Computed values

When Ca4N in P-3m1 is calculated with BEEF-vdW, the formation energy from the elements is -0.42 eV/atom.